InGaAs2 (space group P3m1, #156) by GGA-PBEsol (remark: doubtful: it includes the strain energy of another functional's geometry) => ΔHf -0.21 eV/atom
RbSrCO3F, film with its surfaces parallel to the (11-20) planes, about 8 Å thick, with Se for the outermost O by DFT-LDA => theoretical energy band gap 2.57 eV